Q: What does r2SCAN+rVV10 give for the band of the skeletal bend at CH bonded to two C and Hf (mixed with the bend of CH bonded to two C and Hf; skeletal bend at Hf bonded to 10 C, Cl and O; the higher in wavenumber of 2 such; 4 modes per cell) at the reacting site before the step O-Hf(C5H5)2Cl* + H2O → O-Hf(C5H5)2(OH)* + HCl (earlier: HfCp2Cl2 binds at O-H and loses Cl as HCl) on α-cristobalite SiO2(101) with 4.9 single silanols per nm² (1.6 nm² cell) (remark: such values missed their lab check in r2SCAN+rVV10)?
A: The intensity-weighted band centre (harmonic) is 860 cm⁻¹.